Calculated properties

crystal  case  method  result
α-cristobalite SiO2(101) terminated by 4.9 non-geminal single silanol groups per nm²  reaction Hf-O-H* + Sn(NMe2)4 → Hf-O-Sn(NMe2)3* + HNMe2 (next cycle's ligand exchange; following O-H* + HfCl4 → O-HfCl3* + HCl and then O-HfCl3* + H2O → O-HfCl2(OH)* + HCl and then O-HfCl2(OH)* + H2O → O-HfCl(OH)2* + HCl and then O-HfCl(OH)2* + H2O → O-Hf(OH)3* + HCl; the grafted Hf is bonded to one O and one OH of the surface), cell cross-section 1.63 nm² parallel to the surface  r2SCAN+rVV10  Bader partial charge of the reacting oxygen atom at the transition state -1.30 e; Bader partial charge of the reacting hydrogen atom at the transition state 0.57 e; Bader partial charge of the reacting tin atom at the transition state 2.21 e; Bader partial charge of the reacting nitrogen atom at the transition state -1.19 e
W(110) with a terrace O coverage of 3.5 nm⁻²  etch step *WO2 + *O → WO3(g) (the W is an adatom, and takes O from the terrace), simulation cell with a 1.13 nm² cross-section parallel to the surface  r2SCAN+rVV10  atomic charge of the reacting O atom at the transition state from Bader analysis -1.15 e